distorted, bare (100) slab of cubic TaN, As atom (bonded to 3 H, and to Ta of the surface) of intact adsorbed AsH3, surface coverage 0.65 nm⁻²
functional: r2SCAN ΔSCF on r2SCAN+rVV10 geometries
remark: not checked against measurements; the thin slab distorts; the surface is metastable, as it has a lower form; the slab is probably too thin, so it may be 0.4 eV off; at best metastable, as a reacted form is lower
shift in As 3d5/2 core ionisation energy (binding energy plus adsorbate-free surface work function) relative to arsenic attached to 3 H in AsH3 gas: -1.94 eV
arsenic 3d5/2 chemical shift (initial-state part, relative to arsenic bonded to 3 H in AsH3 vapour, after adding the work function of the surface without adsorbates): 1.27 eV
final-state (FS) term of the As 3d5/2 CLS (ref. As bound to 3 H in AsH3 gas, adsorbate-free surface WF added): -3.21 eV

bare GaAs(110), surface As atom (bonded to 3 Ga, and to Ti of the adsorbate; 0.2 Å below the adsorbate-free surface's top heavy atom) beside the adsorbed product of the step Ti(NMe2)4 → Ti(NMe2)3* + NMe2*, coverage 0.74 per nm²
functional: PBEsol ΔSCF on r2SCAN+rVV10 geometries
remark: its lab check passed, but had no case like this; the product may have lower forms
As 3d5/2 relative binding energy (substrate line set to zero): 0.01 eV